First-principles data

r2SCAN gives the (010) face of hafnium niobium molybdenum carbide (HfNb2MoC4) in C2/m, No. 12 (6.3 Å film) a surface formation energy of 3.05 J/m2. PBEsol predicts that the (110) face of beryllium thallium chloride (BeTlCl3) in C2/m, No. 12 (6.8 Å film) has a surface formation energy of 0.11 J/m2. vdW-DF-cx gives the (110) surface of HfTiSe4 in Imma (5.2 Å film) (remark: doubtful: it includes the strain energy of another functional's geometry) a surface formation energy of 0.61 J/m2. HSE06 predicts that the (110) face of manganese ruthenium arsenide (MnRu2As) in Fm-3m, No. 225 (6.3 Å film) (remark: doubtful: it includes the strain energy of another functional's geometry) has a surface formation energy of 1.68 J/m2.